- H-covered Ge(111) with one adatom bound to each topmost Ge, etch step (*Ge)GeH(OH)2 + HCl(g) → *GeH + GeHCl(OH)2(g) (HCl breaking the last Ge-Ge back bond), 1.25 nm² cell: r²SCAN+rVV10 Ge-Cl distance at the transition state (a bond that the reaction forms) 2.79 Å, Ge-H distance at the transition state (a bond that the reaction forms) 1.81 Å, scissile Cl–H bond length in the transition structure 1.86 Å, TS bond distance of the Ge–Ge bond cleaved in the reaction 2.80 Å, TS imaginary frequency (lower bound) 582 1/cm